compound; space group; system; functional; remark; result
ReMo3Te8; Imm2; -; revTPSS; -; DOS within ~0.4 eV of EF 0.234 states/eV per atom
Zr4ZnGeC2; P-6m2; -2.4% uniaxial strain along [11-20]; GGA-PBE; -; computed VBM–CBM gap 0.00 eV
Fe₂CoMn; P2/m; -; GGA-PBEsol; -; V/N 10.8 Å³ per atom
FePtNi2; Pmm2; -0.75% uniaxial strain along [100]; SevenNet-l3i5 (machine-learned potential); -; V/N 12.4 Å³ per atom
SrMg₂SnH₈; P3̄m1; -; GGA-PBE; -; heat of formation 0.07 eV/atom
SrHfSb2Te2; P4mm; -1.5% biaxial strain in the (100) plane; GGA-PBEsol; -; computed VBM–CBM gap 0.00 eV
Hf₄Ti₃N₇; R3̄m; -; r2SCAN meta-GGA; -; DOS within ~0.4 eV of EF 0.346 states/eV per atom
RuIr₃O₈; Cmmm; -; SCAN; -; computed VBM–CBM gap 0.00 eV
Ni6GeSi; P4/mmm; +2% uniaxial strain along [001]; r2SCAN meta-GGA; doubtful; DOS within ~0.2 eV of EF 0.495 states/eV per atom
AlOCl; -; sheet, on the lattice of FeOCl; GGA-PBE; -; valence band maximum below the vacuum level 7.98 eV
BiSbSeTe₂; Cm; -; MACE-MPA-0+D3(BJ) (machine-learned potential); -; energy difference ΔE with respect to the P21/m ordered configuration -1.255 meV per atom
Li₃Bi; P6₃/mmc; +2.4% [112̄0] uniaxial strain; GGA-PBEsol; -; lowest q = 0 optical phonon frequency ν_opt (minus sign if imaginary) 37.01 cm^-1
KCaCO3F; P-6m2; -3.6% biaxial strain in the (0001) plane; PET-OMat-S (machine-learned potential); -; "E(ε) − E(0) 15.52 meV per atom; mean biaxial stress (tension positive) -5.073 GPa"
Ba₃ZrTi₂O₉; P4mm; under biaxial strain of -2.4% in the (001) plane; GGA-PBEsol; -; "unit cell dimension a 3.967 Å; lattice constant c 12.62 Å; crystallographic density Dx 6.210 g/cm^3; average nearest-neighbour interatomic distance 2.109 Å; min. Ba–1NN distance 2.743 Å; longest Ba–X distance (X = first-shell neighbor) 3.196 Å"
Co2Pt3PdSi3; Amm2; -; PET-OMat-S (machine-learned potential); without LO-TO splitting; highest-frequency Γ mode without LO–TO splitting 417 cm^-1
TiSiC₂; P3m1; -; PET-MAD-S 1.6 (machine-learned potential); -; heat of formation -0.28 eV/atom
ordered ZnSe₀.₅S₀.₅; P4̄m2; -; GGA-PBEsol; -; "shear modulus (VRH average) 31.04 GPa; Young's modulus (Voigt–Reuss–Hill average) 81.30 GPa; elastic stiffness coefficient c11 120.6 GPa; elastic stiffness coefficient c12 33.76 GPa; elastic stiffness coefficient c13 58.64 GPa"
Au₂Cl₃; R3̄c; -; GGA-PBEsol; -; V/N 22.7 Å³ per atom
Fe₄Co₃Ni; Pmm2; under biaxial strain of -1% in the (010) plane; GGA-PBEsol; -; "unit cell dimension a 2.450 Å; unit cell dimension b 8.269 Å; lattice constant c 4.207 Å; crystallographic density Dx 8.938 g/cm^3; average nearest-neighbour interatomic distance 2.427 Å; min. Ni–1NN distance 2.411 Å"
Gd₂PdGa₁₀; I4/mmm; -; PBE+U; -; maximum local spin moment 6.940 Bohr magnetons
MoPt; P6̄m2; under biaxial strain of -3% in the (0001) plane; GGA-PBEsol; -; "DOS within ~0.2 eV of EF 0.767 states/eV per atom; ⟨vF⟩ 5.859 10⁵ m/s; E(ε) − E(0) 50.85 meV per atom; mean biaxial stress (tension positive) -18.73 GPa"
TiTaSiGe; Pmmn; +2.4% biaxial strain parallel to (100), zero out-of-plane strain; r2SCAN meta-GGA; -; "DOS within ~0.2 eV of EF 0.424 states/eV per atom; E(ε) − E(0) 17.78 meV per atom; mean biaxial stress (tension positive) 7.308 GPa"
FeNiBi2; Cmmm; -1.2% uniaxial strain along [100]; GGA-PBEsol; -; "longest Ni–X distance (X = first-shell neighbor) 2.796 Å; average lateral strain 0.431 %"
MgPt4Sn; F-43m; -; SevenNet-0 (machine-learned potential); without LO-TO splitting; highest-frequency Γ mode without LO–TO splitting 255 cm^-1
KLiS; P63/mmc; -; PET-OMAD-S+D3(BJ) (machine-learned potential); -; "elastic stiffness coefficient c44 24.82 GPa; Voigt-Reuss-Hill Poisson ratio ν_VRH 0.204; polycrystalline longitudinal sound velocity 5.583 km s⁻¹; vt (polycrystal) 3.405 km s⁻¹; Debye temperature from elastic wave velocities 407.3 K"
PdNiGe2; Pmn21; +0.75% biaxial strain in the (001) plane; GGA-PBEsol; -; computed VBM–CBM gap 0.00 eV
orthorhombic ZnGeN2; Pna21; -; GGA-PBEsol; -; heat of formation -0.33 eV/atom
TaVO₅; Pm; -; GGA-PBE; -; "unit cell dimension a 3.839 Å; unit cell dimension b 3.679 Å; lattice constant c 6.583 Å; crystallographic density Dx 5.735 g/cm^3; average nearest-neighbour interatomic distance 1.827 Å; lattice parameter β (conventional cell) 103.7 deg"
CaF2-type PtAl₂; -; -; GGA-PBE; -; "DOS within ~0.2 eV of EF 0.397 states/eV per atom; ⟨vF⟩ 9.954 10⁵ m/s; shear modulus (VRH average) 38.43 GPa; Young's modulus (Voigt–Reuss–Hill average) 104.9 GPa; elastic stiffness coefficient c11 170.8 GPa; elastic stiffness coefficient c12 107.9 GPa"
1T-TiSe₂; P3̄m1; pressurized to 2 GPa; GGA-PBEsol; doubtful: it includes the strain energy of another functional's geometry; enthalpy difference with respect to the P42/nmc structure -349.4 meV per atom
YF₃; Pm3̄m; -; GGA-PBE; doubtful; reciprocal of the direction-averaged inverse hole effective mass 4.329 m_0
Li₃ZnSn; R3m; +3.6% [0001] uniaxial strain; GGA-PBE; -; V/N 17.6 Å³ per atom